Computed values

According to transition-state theory on optB88-vdW//r2SCAN+rVV10, tricarbonyl(trimethylenemethane)ruthenium adsorbed on a full inhibitor layer of HCOOH (bound by HCOOH + OH* → CHO2* + H2O; 4.1 per nm²) on a-SiO2 with a surface OH coverage of 4.1 per nm² (slab cell with a surface area of 1.45 nm²) (remark: not checked against measurements; one patch of a glass that a learned potential made; the slab has a lower form; with estimated vibrations) has a common logarithm of k_des in s⁻¹ for the molecularly adsorbed species leaving intact at 150 °C of 10.6, a common logarithm of k_des in s⁻¹ for the molecularly adsorbed species leaving intact at 250 °C of 12.0 and a common logarithm of k_des in s⁻¹ for the molecularly adsorbed species leaving intact at 350 °C of 12.9. According to transition-state theory on rev-vdW-DF2//r2SCAN+rVV10, trichloro(cyclopentadienyl)hafnium adsorbed on a full inhibitor layer of acetylacetone (enol) (bound by Hacac → C5H7O2* + ½ H2; 2.7 per nm²) on bare Cu(111) (1.48 nm² cell) (remark: not checked against measurements; it binds more strongly between the inhibitors; rates may be too high at low temperature; the inhibitors move aside, over an unknown barrier; with estimated vibrations) has a common logarithm of k_des in s⁻¹ for the molecularly adsorbed species leaving intact at 150 °C of 12.2. At the transition-state theory on optB88-vdW//r2SCAN+rVV10 level, AsH3 adsorbed on Cl/Si(100)-(2×1) at one Cl per dimer atom (slab cell with a surface area of 1.18 nm²) (remark: not checked against measurements) shows a common logarithm of k_des in s⁻¹ for the molecularly adsorbed species leaving intact at 150 °C of 12.7, a common logarithm of k_des in s⁻¹ for the molecularly adsorbed species leaving intact at 250 °C of 13.0, a common logarithm of k_des in s⁻¹ for the molecularly adsorbed species leaving intact at 350 °C of 13.1 and a common logarithm of k_des in s⁻¹ for the molecularly adsorbed species leaving intact at 450 °C of 13.1. At the transition-state theory on rev-vdW-DF2//r2SCAN+rVV10 level, Mo(CO)6 adsorbed on a full inhibitor layer of acetylacetone (enol) (bound by Hacac + NH2* → C5H7O2* + NH3; 3.4 per nm²) on NH2/NH-terminated amorphous Si3N4 (4.3 NH2/nm², 4.3 NH/nm²) (slab cell with a surface area of 1.16 nm²) (remark: not checked against measurements; one patch of a glass that a learned potential made; the slab has a lower form; with estimated vibrations) shows a common logarithm of k_des in s⁻¹ for the molecularly adsorbed species leaving intact at 150 °C of 12.7. At the transition-state theory on r2SCAN+rVV10 level, dichlorobis(cyclopentadienyl)hafnium adsorbed on a full inhibitor layer of (dimethylamino)trimethylsilane (bound by SiMe3(NMe2) → SiC5H14N* + ½ H2; 2.0 per nm²) on bare W(110) surface (slab cell with a surface area of 1.48 nm²) (remark: not checked against measurements; with estimated vibrations) shows a common logarithm of k_des in s⁻¹ for the molecularly adsorbed species leaving intact at 150 °C of 12.3. At the transition-state theory on optB88-vdW//r2SCAN+rVV10 level, tricarbonyl(trimethylenemethane)ruthenium adsorbed on a full inhibitor layer of (dimethylamino)trimethylsilane (bound by SiMe3(NMe2) + H* → SiC3H9* + C2H7N; 3.4 per nm²) on amorphous InGaZnO4 with 6.9 OH per nm² (1.16 nm² cell) (remark: not checked against measurements; one patch of a glass that a learned potential made; the slab has a lower form; with estimated vibrations) shows a common logarithm of k_des in s⁻¹ for the molecularly adsorbed species leaving intact at 150 °C of 12.2. According to transition-state theory on optB88-vdW//r2SCAN+rVV10, tricarbonyl(trimethylenemethane)ruthenium adsorbed on a full inhibitor layer of butanethiol (bound by BuSH → C4H9S* + ½ H2; 5.6 per nm²), less one molecule per cell, on bare TiN(100) (1.78 nm² cell) (remark: not checked against measurements; the reference layer relaxed to a lower form; with estimated vibrations) has a common logarithm of k_des in s⁻¹ for the molecularly adsorbed species leaving intact at 150 °C of 11.7 and a common logarithm of k_des in s⁻¹ for the molecularly adsorbed species leaving intact at 250 °C of 12.8. According to transition-state theory on r2SCAN+rVV10, HfCl4 adsorbed on a full inhibitor layer of (dimethylamino)trimethylsilane (bound by SiMe3(NMe2) → SiC5H14N* + ½ H2; 1.9 per nm²) on bare Ru(0001) surface (slab cell with a surface area of 1.57 nm²) (remark: not checked against measurements; it binds more strongly between the inhibitors; rates may be too high at low temperature; with estimated vibrations) has a common logarithm of k_des in s⁻¹ for the molecularly adsorbed species leaving intact at 150 °C of 12.5. According to transition-state theory on ωB97M-V//r2SCAN+rVV10, tricarbonyl(trimethylenemethane)ruthenium adsorbed on a full inhibitor layer of bis(dimethylamino)dimethylsilane (bound by SiMe2(NMe2)2 + H* → SiC4H12N* + C2H7N; 3.1 per nm²), less one molecule per cell, on a-Ta2O5 with a surface OH coverage of 4.7 per nm² (slab cell with a surface area of 1.27 nm²) (remark: not checked against measurements; one patch of a glass that a learned potential made; the slab has a lower form; with estimated vibrations) has a common logarithm of k_des in s⁻¹ for the molecularly adsorbed species leaving intact at 150 °C of 12.2. At the transition-state theory on rev-vdW-DF2//r2SCAN+rVV10 level, (dimethylamino)trimethylsilane adsorbed on AlN(0001) with three NH2 and one NH3 per four surface Al atoms (slab cell with a surface area of 1.00 nm²) (remark: not checked against measurements; the polar slab has an unscreened field) shows a common logarithm of k_des in s⁻¹ for the molecularly adsorbed species leaving intact at 150 °C of 12.1. According to transition-state theory on optB88-vdW//r2SCAN+rVV10, tetrakis(dimethylamido)hafnium adsorbed on a full inhibitor layer of butanethiol (bound by BuSH + OH* → C4H9S* + H2O; 3.3 per nm²), less one molecule per cell, on amorphous HfO2 with 6.7 OH per nm² (1.19 nm² cell) (remark: not checked against measurements; one patch of a glass that a learned potential made; with estimated vibrations) has a common logarithm of k_des in s⁻¹ for the molecularly adsorbed species leaving intact at 150 °C of 10.7. At the transition-state theory on HSE06-D3(BJ)//r2SCAN+rVV10 level, tetrakis(dimethylamido)molybdenum adsorbed on a full inhibitor layer of aniline (bound by aniline + OH* → C6H6N* + H2O; 4.5 per nm²) on a-Al2O3 with a surface OH coverage of 7.2 per nm² (slab cell with a surface area of 1.11 nm²) (remark: not checked against measurements; one patch of a glass that a learned potential made; the slab has a lower form; with estimated vibrations) shows a common logarithm of k_des in s⁻¹ for the molecularly adsorbed species leaving intact at 150 °C of 11.5 and a common logarithm of k_des in s⁻¹ for the molecularly adsorbed species leaving intact at 250 °C of 12.9. According to transition-state theory on rev-vdW-DF2//r2SCAN+rVV10, triethylaluminium adsorbed on a full inhibitor layer of butanethiol (bound by BuSH → C4H9S* + ½ H2; 5.9 per nm²), less one molecule per cell, on bare Mo(110) (1.54 nm² cell) (remark: not checked against measurements; with estimated vibrations) has a common logarithm of k_des in s⁻¹ for the molecularly adsorbed species leaving intact at 150 °C of 12.5. According to transition-state theory on optB88-vdW//r2SCAN+rVV10, a full inhibitor layer of aniline (bound by aniline → aniline*) on bare Ir(111) surface (1.59 nm² surface unit cell, packing density 1.3 molecules/nm²) (remark: r2SCAN+rVV10 missed its lab check on layers' densities and losses; one more molecule would fit) has a common logarithm of k_des in s⁻¹ for the molecularly adsorbed species leaving intact at 150 °C of 0.6, a common logarithm of k_des in s⁻¹ for the molecularly adsorbed species leaving intact at 250 °C of 4.4, a common logarithm of k_des in s⁻¹ for the molecularly adsorbed species leaving intact at 350 °C of 7.0 and a common logarithm of k_des in s⁻¹ for the molecularly adsorbed species leaving intact at 450 °C of 8.8. According to transition-state theory on optB88-vdW//r2SCAN+rVV10, HfCl4 adsorbed on a full inhibitor layer of butanethiol (bound by BuSH → C4H9S* + ½ H2; 6.1 per nm²), less one molecule per cell, on bare Co(0001) surface (slab cell with a surface area of 1.47 nm²) (remark: not checked against measurements; with estimated vibrations) has a common logarithm of k_des in s⁻¹ for the molecularly adsorbed species leaving intact at 150 °C of 10.8, a common logarithm of k_des in s⁻¹ for the molecularly adsorbed species leaving intact at 250 °C of 11.9 and a common logarithm of k_des in s⁻¹ for the molecularly adsorbed species leaving intact at 350 °C of 12.6. At the transition-state theory on optB88-vdW//r2SCAN+rVV10 level, MoCl5 adsorbed on a full inhibitor layer of (dimethylamino)trimethylsilane (bound by SiMe3(NMe2) + H* → SiC3H9* + C2H7N; 3.0 per nm²) on monoclinic ZrO2(-111), hydroxylated (4.5 bridging OH per nm²) (slab cell with a surface area of 1.33 nm²) (remark: not checked against measurements; with estimated vibrations) shows a common logarithm of k_des in s⁻¹ for the molecularly adsorbed species leaving intact at 250 °C of 12.6.